DFT results

InBN2 [Pmm2] | r2SCAN+D3(BJ) | theoretical smallest direct gap: 0.161 eV
rutile TiO2 [P4_2/mnm], (001) plane strained biaxially by +1% | AM05 | theoretical smallest direct gap: 1.831 eV; vs experiment: unstrained TiO2 (rutile, P42/mnm): smallest direct gap 3.2 eV